DFT results

formula, system, theory, remark, lowest-energy charge state throughout the 4H-SiC gap [e]
a Si dangling bond (backed by three C) with added Cl near the interface of SiO2 on the polar faces of 4H-SiC (model 3), "0.7 Å into the 4H-SiC from interface 1, the Si face, (0001), of 4H-SiC against SiO2", r2SCAN, one site in one model; shallow levels aren't counted; a lower structure may be missing; its depth differs with its charge, 0.00